Calculated properties

## hexagonal Li3Mg3Hg2 (#187), substitutional copper on the mercury site (Cu_Hg) (site 2 of 2), site fraction 1/6
PBEsol results
cell parameter a: 5.963 Å
lattice parameter c: 4.812 Å
mean dopant–neighbour distance over the 12 closest atoms: 2.906 Å
relative change in volume per atom: -1.842 %

## SnSiGeO6 (P1)
PBE results
cell volume per atom: 15.2 Å^3/atom

## tetragonal Fe2Co2PtNi3 (#99), substitutional gallium on the cobalt site (Ga_Co), site fraction 1/8
PBE results
N(E) within ~0.4 eV of E_F: 0.854 states/eV per atom
spin polarisation of the electronic states near the Fermi level: -51.03 %
total magnetization of the cell: 42.59 μB
maximum spin magnetic moment on a single atom: 2.923 μB

## orthorhombic ordered Hf0.2Ti0.8N (#71), (001) facet, thickness t = 7.6 Å
r2SCAN+rVV10 results
workfunction: 3.00 eV

## Cr3Si-type Nb3Pt
PBE results
remark: doubtful
N(E) within ~0.4 eV of E_F: 1.060 states/eV per atom

## trigonal In3NPAs (#156), (11-20) facet, thickness t = 4.0 Å
PBEsol results
surface energy γ: 0.39 J/m²

## trigonal PdAuCuSn2 (#156), (11-20) facet, thickness t = 6.7 Å
r2SCAN results
N(E) within ~0.2 eV of E_F: 0.428 states/eV per atom

## tetragonal NaZnSb (#129), (100) facet, thickness t = 11.0 Å
PET-OMat-S (machine-learned potential) results
surface energy γ: 0.31 J/m²

## Hf3S2Se2Te2, freestanding sheet
r2SCAN results
remark: doubtful
N(E) within ~0.4 eV of E_F: 0.123 states/eV per atom

## B2 CsCl, substitutional selenium on the chlorine site (Se_Cl), site fraction 1/16
AM05 results
total magnetization of the cell: 1 μB
maximum spin magnetic moment on a single atom: 0.482 μB

## orthorhombic WMo2Si6 (#21)
PBEsol results
remark: without LO-TO splitting
highest Γ-point phonon frequency: 421 cm⁻¹

## hexagonal Mo3CrN4 (#187), (11-20) facet, thickness t = 7.0 Å
LDA results
remark: doubtful: it includes the strain energy of another functional's geometry
surface energy γ: 2.93 J/m²